Simulation summary

Within DD-PBE0 on HSE06 geometries, nitrogen incorporated on the oxygen sublattice in α-aluminum oxide (charge 0, spin 1/2, about C2 symmetry, nucleus: Al with 5 O at 1.84 to 2.02 Å and 1 N at 2.02 Å, 2.02 Å from the atom with the most spin, mean of 2 alike) (remark: the sign means little, as η is near 1) is found to have a quadrupole coupling constant C_Q(²⁷Al) of -2.97 MHz.
Oxygen incorporated on the nitrogen sublattice next to a vacancy on the nitrogen sublattice in wurtzite aluminum nitride (space group P63mc, No. 186) (charge +1, spin 1/2, about Cs symmetry, nucleus: Al with 2 N at 1.88 Å and 1 O at 1.99 Å, with the most spin) was studied in DD-PBE0 on HSE06 geometries, where its quadrupole coupling constant C_Q(²⁷Al) equals 15.5 MHz and its spin-up minus spin-down electron count in the atom's Voronoi cell equals 0.228 electrons.